{"formula": "CuAg3La4", "sg": "P4/mmm", "xc": "HSE06", "density of states within about 0.2 eV of the Fermi level [states/eV per atom]": 0.739}
{"formula": "(110) AcSCl surface", "sg": "F-43m", "case": "7.4 Å film", "xc": "r2SCAN", "ionization potential [eV]": 4.91}
{"formula": "GaMn4Hf", "sg": "F-43m", "case": "Ga_Hf^0, 24-atom cell, from the pure elements", "xc": "r2SCAN", "remark": "doubtful: the cell may not be fully relaxed", "formation energy [eV]": 1.42}
{"formula": "AuCaAs", "sg": "P63mc", "case": "V_Ca^0, 24-atom cell, from the pure elements", "xc": "r2SCAN", "remark": "doubtful: it includes the strain energy of another functional's geometry", "formation energy [eV]": 3.53}
{"formula": "Rh25Zr2", "sg": "I4/mmm", "case": "middle pair", "xc": "GFN1-xTB (tight binding)", "interaction energy of the pair (negative for attraction) [eV]": -0.006}
{"formula": "PdF4", "sg": "Cmce", "xc": "PET-MAD-S 1.6 (machine-learned potential)", "remark": "doubtful: it includes the strain energy of another functional's geometry", "formation energy [eV per atom]": -1.29}
{"formula": "GaAgLa6", "sg": "I4/mmm", "xc": "r2SCAN", "formation energy [eV per atom]": -0.22}
{"formula": "ZrAgZn2", "sg": "P4/mmm", "case": "W substituting for Zr, 1 in 8", "xc": "PBEsol", "density of states within about 0.4 eV of the Fermi level [states/eV per atom]": 0.504}
{"formula": "Pd3CuZn", "sg": "Cmcm", "case": "(001) surface, 8.1 Å film", "xc": "r²SCAN+SOC", "density of states within about 0.2 eV of the Fermi level [states/eV per atom]": 0.395}
{"formula": "ZnRhScMg", "sg": "F-43m", "xc": "MACE-MPA-0 (machine-learned potential)", "remark": "without LO-TO splitting", "highest zone-center phonon frequency [cm⁻¹]": 245}
{"formula": "(110) Sc4SbBi3 surface", "sg": "P2/c", "case": "10.6 Å film", "xc": "LDA", "work function [eV]": 4.45}
{"formula": "(110) ZnFe4Hf5 surface", "sg": "P4/mmm", "case": "6.6 Å film", "xc": "HSE06", "remark": "doubtful", "work function [eV]": 4.28}
{"formula": "(100) ordered CdS0.2Se0.8 surface", "sg": "I-4m2", "case": "8.5 Å film", "xc": "HISS", "electron affinity [eV]": 3.98}
{"formula": "AlGa7Te3Se5", "sg": "P3m1", "xc": "LDA", "remark": "doubtful: it includes the strain energy of another functional's geometry", "formation energy [eV per atom]": -0.44}
{"formula": "NiMnCuGeO6", "sg": "R3", "xc": "PBEsol", "remark": "not the ground state; doubtful", "formation energy [eV per atom]": -1.26}
{"formula": "Hf6CO2", "sg": "P-31m", "xc": "r2SCAN", "formation energy [eV per atom]": -1.47}
{"formula": "ordered GaTe0.5S0.5", "case": "Sn_Ga (next to 1 Ga and 3 Te) in a sheet, 1 in 18", "xc": "LDA", "remark": "doubtful", "work function [eV]": 4.25}
{"formula": "(100) CrBa2O3F surface", "sg": "P4/nmm", "case": "9.8 Å film", "xc": "HSE06", "electron affinity [eV]": 1.14}
{"formula": "GaZr3HfSi", "sg": "C2", "xc": "r2SCAN", "volume [Å³ per atom]": 19.7}
{"formula": "HgZnMg2Se4", "sg": "Cm", "xc": "PBEsol", "hole mass (harmonic mean over directions) [m_e]": 0.299, "shear modulus (Hill average) [GPa]": 16.88, "Young's modulus (Hill average) [GPa]": 45.69, "highest zone-centre vibration of the computed cell [cm⁻¹]": 295.1, "energy of mixing from MgHgSe2 and MgZnSe2 in the Cm structure [meV/atom]": 5.618, "Poisson's ratio (Hill average)": 0.353}
{"formula": "AlCu5Ti6", "sg": "P4mm", "case": "Al_Ti^0 (site 5 of 6), 48-atom cell, from the pure elements", "xc": "N12", "remark": "doubtful: it includes the strain energy of another functional's geometry", "formation energy [eV]": -0.16}
{"formula": "alpha-quartz SiO2", "case": "Bi_Si, 1 in 9", "xc": "LDA", "remark": "doubtful: it includes the strain energy of another functional's geometry", "substitution energy [eV]": 7.32}
{"formula": "V3Nb3GeSi2", "sg": "P-62m", "xc": "SevenNet-l3i5 (machine-learned potential)", "formation energy [eV per atom]": -0.49}
{"formula": "(100) Zn2Ni4La surface", "sg": "I4/mmm", "case": "9.3 Å film", "xc": "r2SCAN", "surface energy [J/m²]": 1.57}
{"formula": "famatinite-type Cu3SbSe4", "case": "Na_Cu (site 2 of 2), 1 in 12", "xc": "r²SCAN+SOC", "density of states within about 0.4 eV of the Fermi level [states/eV per atom]": 0.325}
{"formula": "Tl2MnSnTe4", "sg": "I-42m", "case": "neutral Mn vacancy, 32-atom cell", "xc": "r²SCAN+rVV10", "remark": "not the ground state; doubtful: the moment doesn't fit the electron count, so bands are partly filled on this k-mesh", "net spin moment of the cell [μB]": 13.15, "largest spin moment on one atom [μB]": 4.460}
{"formula": "YHf2N3", "sg": "Immm", "case": "neutral N vacancy (site 1 of 2), 30-atom cell, from the pure elements", "xc": "HSE06", "remark": "doubtful: it includes the strain energy of another functional's geometry", "formation energy [eV]": 3.56}
{"formula": "Sn2Te2Se", "sg": "R-3m", "xc": "LDA", "remark": "without LO-TO splitting", "highest zone-center phonon frequency [cm⁻¹]": 173}
{"formula": "In3AsS3", "sg": "Cm", "xc": "r2SCAN", "volume [Å³ per atom]": 28.1}
{"formula": "(100) AlGaBAs3 surface", "sg": "Imm2", "case": "7.5 Å film", "xc": "PBEsol", "electron affinity [eV]": 4.48}
{"formula": "(11-20) HfTe surface", "sg": "P-6m2", "case": "7.4 Å film", "xc": "HSE06", "remark": "doubtful: the gap is so narrow that the bands may be crossed or inverted", "calculated smallest direct gap [eV]": 0.106}
{"formula": "Ti2MgO5", "sg": "C2/c", "case": "Sc_Ti, 1 in 12", "xc": "r²SCAN50", "remark": "doubtful", "calculated widest gap near the Fermi level [eV]": 5.569, "measured": "undoped Ti2MgO5 (Cmcm): band gap 3.6 eV (298 K)"}